DFT results

With r2SCAN+rVV10, we obtain for Al3Te3I (Pnma) a bulk modulus B of 17 GPa. Calculations on the bismuth nickel platinum oxide Bi2NiPtO6 (R3) with r2SCAN+U yield a mean atomic volume of 12.6 Å^3/atom.